DFT results

Compound & Theory & Remark & Result \\
\hline
Pnma BaBr2(100) on Ia-3 In2O3(110), fit 2 & r2SCAN+rVV10 & - & work per unit area to separate the interface into two free surfaces 0.653 J m⁻²; shortest distance across the interface 2.61 angstrom; interface dipole barrier 1.04 eV \\
tetragonal TmOI (001) on C54 RuAl$_2$ (111), coincidence cell 2 & r2SCAN+rVV10 & - & work per unit area to separate the interface into two free surfaces 0.275 J m⁻²; shortest distance across the interface 3.18 angstrom; interface dipole barrier -0.805 eV \\
orthorhombic IrSi (010) on orthorhombic Na$_2$PtO$_2$ (011) & r2SCAN+rVV10 & this method failed a lab check: work of separation & work per unit area to separate the interface into two free surfaces 0.743 J m⁻² \\
Fm-3m TiN(100) on P-31m Li2ZrF6(10-10) & r2SCAN+rVV10 & this method failed a lab check: work of separation & work per unit area to separate the interface into two free surfaces 0.481 J m⁻² \\